Computed values

Q: What does r2SCAN meta-GGA give for an O atom (bonded to 1 In and 2 Ga; 3.00 Å from the defect) at an O vacancy holding one H (charge +1; as H on metal; the missing O was bonded to 2 In, 1 Ga and 1 Zn; nearest metals Ga at 1.6 Å, Zn at 2.0 Å, In at 2.2 Å, In at 2.6 Å and Zn at 3.3 Å) in a-InGaZnO4 (cooling rate 3 K/ps) (remark: not checked against measurements; a learned potential made the glass; without the cell's charged background, about 0.2 eV higher per unit of positive charge; with the core hole its sign may differ)?
A: The initial-state O 1s core-level binding energy shift relative to the O average in the defect-free film is 0.06 eV and the initial-state oxygen 1s core-electron binding energy minus that of the same atom without the defect is 0.22 eV.